Computed values

Within r2SCAN + T-matrix and Boltzmann transport, the Er_Si defect in β-Si3N4 (P6_3/m, no. 176) (defect charge -1, conc. 1E20 cm-3, w/o free-carrier scattering, directional avg.) (remark: this method missed its lab check on dopants that give free carriers; the defect's scattering is probably a little low; this method makes the pure crystal's conductivity far too high) is found to have a phonon thermal conductivity k_ph at room temperature for a Casimir length of 20 nm of 15.7 W/m-K, a phonon thermal conductivity k_ph at room temperature for a Casimir length of 100 nm of 25.9 W/m-K and a phonon thermal conductivity k_ph at room temperature for a Casimir length of 1000 nm of 34.4 W/m-K.
An unsupported 1.39-nm-thick nanosheet with (0001) faces, made of Co (P6_3/mmc, no. 194) (7-atomic-layer film with current flowing along [1-100] at 300 K) was studied in RPBE on rescaled PBEsol geometries (remark: not checked against measurements), where its conductance per unit width in the ballistic limit (Fermi energy shifted by -0.2 eV) equals 18.9 G₀/nm, its conductance per unit width in the ballistic limit (Fermi energy shifted by -0.1 eV) equals 20.2 G₀/nm, its conductance per unit width in the ballistic limit (Fermi energy shifted by +0.1 eV) equals 19.5 G₀/nm and its conductance per unit width in the ballistic limit (Fermi energy shifted by +0.2 eV) equals 20.6 G₀/nm.
Within PBEsol on HSE06 geometries, the V_Si–V_O center in hafnon (HfSiO4) (charge -1, spin 1/2, about C1 symmetry, nucleus: Si with 4 O at 1.62 to 1.63 Å, 3.74 Å from the atom with the most spin) (remark: this charge is never the stable one) is found to have a net unpaired spin inside the atomic Voronoi polyhedron of 0.011 electrons.
Within PBE0-D3(BJ) on r2SCAN+rVV10 geometries, the reaction Si-C + HF → Si-F + H-C of one molecule with one Si-C bond in amorphous SiBCN with 8 at.% H (Si28B24N54C8H10 model) (at one 1.77 Å bond picked for a low product, with the attacked Si bonded to 2 N and 1 C, and the leaving C to 1 B and 2 Si at angles of 110° and 117° to the bond) (remark: the glass is a bond-switching model; this glass's gap and easiest reactions may be those of defects) is found to have a computed band gap at Γ of the host cell before the molecule is added of 4.09 eV.
A Zn atom (bonded to 3 O and 1 H; to 4 O without the defect; 1.72 Å from the defect) at an O vacancy holding two H (charge 0; as two H on metals; the missing O was bonded to 1 In, 1 Ga and 2 Zn; nearest metals Zn at 2.0 Å, Zn at 2.0 Å, Ga at 2.5 Å, In at 2.8 Å and Zn at 3.1 Å) in a-In–Ga–Zn–O with cation ratio In:Ga:Zn = 2:1:2 was studied in r2SCAN (remark: such values missed their lab check; a learned potential made the glass; includes a lasting rearrangement of the glass), where its ⁶⁷Zn NMR quadrupolar coupling parameter C_Q equals -14.7 MHz and its EFG asymmetry parameter η equals 0.29.
Within LAK on r2SCAN geometries, an In atom (bonded to 5 O at 2.10 to 2.25 Å) in amorphous In-Ga-Zn oxide (In:Ga:Zn = 1:1:2) (defect-free, quenched sample 1) (remark: such values missed their lab check, which had only other elements; a learned potential made the glass; the sign means little, as η is near 1) is found to have an indium-115 quadrupolar coupling C_Q of 210 MHz.
Within transition-state theory with Eckart tunneling on ωB97M-V//ωB97X-D3(BJ), the gas-phase ligand exchange Pt(CH3)2(cod) + AlCl3 → Pt(CH3)(cod)Cl + Al(CH3)Cl2 (cod: 1,5-cyclooctadiene) (remark: not checked against measurements; part of the path wasn't followed, so the barrier may be higher; overstated, as the saddle lies below the reactants) is found to have a log10 of the high-pressure-limit rate constant (cm³ molecule⁻¹ s⁻¹) at 100 °C of -10.7, a log10 of the high-pressure-limit rate constant (cm³ molecule⁻¹ s⁻¹) at 200 °C of -10.3, a log10 of the high-pressure-limit rate constant (cm³ molecule⁻¹ s⁻¹) at 300 °C of -10.4 and a log10 of the high-pressure-limit rate constant (cm³ molecule⁻¹ s⁻¹) at 400 °C of -11.1.
Within RPBE//r2SCAN+rVV10, the etch step *RuOF2 + *F → RuOF3(g) (the Ru is an adatom, and takes F from the terrace) on Ru(0001) with a terrace F coverage of 4.0 nm⁻² (simulation cell with a 1.01 nm² cross-section parallel to the surface) (remark: not checked against measurements; other bonds change too) is found to have a ΔE to the adsorbed final state, prior to desorption of 0.09 eV.
Interstitial B in alpha-quartz SiO2 (P3221) (charge +2, spin 1/2, about C1 symmetry, nucleus: Si with 4 O at 1.56 to 1.71 Å and 1 B at 2.33 Å, 2.33 Å from the atom with the most spin) was studied in PBEsol on HSE06 geometries (remark: this charge is never the stable one), where its net unpaired spin inside the atomic Voronoi polyhedron equals 0.007 electrons.
Within r2SCAN+rVV10 on rescaled PBEsol geometries, the [1-10] step on the (110) surface of RuAl (Pm-3m, no. 221) ((2 2 -1) vicinal, 6.0 Å terraces, step height 1 layer, no reconstruction, 2nd-lowest-energy edge termination (PBEsol, midpoint μ), min. CN = 7 at Ru, Al deficit 0.5 atoms/period vs bulk + terraces) (remark: run without spin, though a magnetic state lies lower; such dipoles came out smaller than the few measured ones) is found to have a step dipole moment per repeat unit (positive when it reduces the work function) of -0.002 D.
Within RPBE//rev-vdW-DF2, bromine adatom layer on the aluminum-terminated Al3Ti(110) surface (1.4 nm² of surface per periodic cell) (remark: not checked against measurements; lies above a mixture of thinner and denser layers in rev-vdW-DF2) is found to have an E_f per adsorbate at 5.7 nm⁻² (average, referenced to Br2(g)) of -1.55 eV.
Within rev-vdW-DF2, H2O adsorbed on bare Cu(100) (coverage 0.99 per nm², intact) is found to have a min. d(O–Cu), adsorbate O to surface Cu of 2.23 angstrom.